| Compound | Space group | Functional | Result | lab value |
|---|---|---|---|---|
| ludwigite (Mg2FeO2(BO3)) | - | r²SCAN+U shifted to the HSE06 gap | refractive index at 589 nm (along a) 1.87; refractive index at 589 nm (along b) 1.85; refractive index at 589 nm (along c) 1.92 | refractive index 1.985 (ludwigite, at 589 nm, greatest principal value), refractive index 1.865 (ludwigite, at 589 nm, middle principal value) |
| SrIn2P2 | P63/mmc | r²SCAN+rVV10 shifted to the HSE06 gap | refractive index at 589 nm (across c) 3.62; refractive index at 589 nm (along c) 3.75 | - |
| K2AuBr7 | I4/mmm | r²SCAN+rVV10 shifted to the HSE06 gap | refractive index at 589 nm (across c) 3.55; refractive index at 589 nm (along c) 3.54 | - |
| CsNiPdF6 | C2 | r²SCAN+U shifted to the HSE06 gap | refractive index at 589 nm (at 15° from c) 1.54; refractive index at 589 nm (at 16° from a) 1.60; refractive index at 589 nm (along b) 1.63 | - |